{"compound": "trigonal CuMg₉O₁₀", "space_group": "P3̄m1", "method": "DFT (PBE)", "calculated band gap [eV]": 0.00}
{"compound": "triclinic HgPt₂I₆", "space_group": "P1", "method": "r2SCAN meta-GGA", "net moment [μB per atom]": 0.00}
{"compound": "UMnB4", "space_group": "Pbam", "method": "r2SCAN meta-GGA", "energy of formation [eV per atom]": -0.55}
{"compound": "TiGeSe3", "space_group": "P-1", "method": "r2SCAN+rVV10", "energy of formation [eV per atom]": -0.81}
{"compound": "K2Au4S3", "space_group": "P-421m", "method": "r2SCAN meta-GGA", "energy of formation [eV per atom]": -0.61}
{"compound": "trigonal KTaCl₆", "space_group": "P312", "method": "HSE06 hybrid DFT", "calculated band gap [eV]": 4.17}
{"compound": "monoclinic K₂Cd₃PbSb₄", "space_group": "Cm", "method": "r2SCAN meta-GGA", "volume [Å³ per atom]": 34.1}
{"compound": "Sr3CdPb2", "space_group": "P-3m1", "method": "r2SCAN meta-GGA", "net moment [μB per atom]": 0.00}
{"compound": "hexagonal Mg₄Ag₃", "space_group": "P6₃/m", "method": "r2SCAN meta-GGA", "density [g/cm³]": 5.31, "energy above competing phases [meV/atom]": 52, "cohesive energy [eV/atom]": 2.34, "states at Fermi level [per eV per atom]": 0.33}
{"compound": "trigonal SrZn₂P₂", "space_group": "P3̄m1", "method": "DFT (PBE)", "volume [Å³ per atom]": 20.8}
{"compound": "Hf2ZrB6", "space_group": "P63/mmc", "method": "r2SCAN meta-GGA", "net moment [μB per atom]": 0.00}
{"compound": "rhombohedral Ti₉V₃Ga₄", "space_group": "R32", "method": "DFT (PBEsol)", "density [g/cm³]": 5.95, "states at Fermi level [per eV per atom]": 1.51}